Within LC-ωPBE-D3(BJ)/SMD//B3LYP-D4, the Sn(OH)3-OSn(OH)3 + HF2⁻ + NH4⁺ reaction (aqueous, Sn-O cleavage, SnO2 cluster model) (explicit solvation by 3 extra waters, 1 molar etchant in preassociated form, bond from metal to entering group formed first) (remark: this method missed its lab check; the change with temperature is unreliable; the metal has fewer neighbors than in many solids, so may react far more easily than its film; the metal may hold too few waters; ωB97M-V's barriers on metals are below measured ones; forms with a further bridge, which can be much lower, were left out) is found to have a log10 of the Eyring rate per bond in s⁻¹ (80 °C, 1 mol/L of preassociated etchant) of 4.7.